Task: estimate the r2SCAN+rVV10 result for a single Mo adatom at a close-packed step of Pd(100) (remark: this method missed its lab check on metal adatoms; the adatom is metastable, as it's lower once it enters or rearranges the surface; the slab's magnetism may be an artefact).
Answer: adsorption energy at the step foot, relative to the free atom (negative = bound) -4.996 eV

Q: What does RPBE give for Ir/Ag(100), single adatom at a close-packed step (remark: the same calculation in r2SCAN+rVV10 missed its lab check on metal adatoms; the adatom is metastable, as it's lower once it enters or rearranges the surface)?
A: The adsorption energy at the step foot, relative to the free atom (negative = bound) is -3.598 eV.